## Al_In with added H near the a-Al₂O₃/a-In₃GaZn₂O₈ interface, 6.6 Å into the a-In₃GaZn₂O₈ from interface 1
HSE results
remark: one site in one model; shallow levels aren't counted; includes a wider rearrangement of the stack
stable charge state at the VBM of amorphous In₃GaZn₂O₈: 3 e
stable defect charge for the Fermi level at the bottom of the conduction band of amorphous In₃GaZn₂O₈: 1 e

## O interstitial near the amorphous HfO₂/amorphous In₃GaZn₂O₈ interface, inside the amorphous HfO₂ film, 2.8 Å off interface 1, +2 state bonded to 3 hafnium and 1 oxygen, -2 state bonded to 3 hafnium
TASK results
remark: one site in one model; shallow levels aren't counted; includes a wider rearrangement of the stack; the defect moves or rebonds away from this site
stable charge state at the VBM of amorphous In₃GaZn₂O₈: 0.00 e
stable defect charge for the Fermi level at the bottom of the conduction band of amorphous In₃GaZn₂O₈: -2 e